Computed values

| Crystal | Symmetry | System | Method | Result |
|---|---|---|---|---|
| MgZnSiO4 | No. 24 | - | PBEsol | lattice parameter a 6.516 Å; lattice parameter b 6.831 Å; c-axis length 7.134 Å |
| ordered Ge0.25Si0.75 | No. 156 | P_Si center (site 5 of 9), substitution level 1/27 | r2SCAN | lattice parameter a 3.876 Å; c-axis length 18.97 Å; average distance from the dopant site to its 4 nearest neighbors 2.368 Å; volume change per atom -0.563 % |
| Hf5Al2C3 | No. 166 | - | PBEsol | lattice parameter a 3.252 Å; c-axis length 50.76 Å |
| ordered Ga0.5Al0.5As | No. 156 | Mg_Al center (site 3 of 3), substitution level 1/9 | r2SCAN | lattice parameter a 4.003 Å; c-axis length 19.89 Å; average distance from the dopant site to its 4 nearest neighbors 2.564 Å; volume change per atom 0.819 % |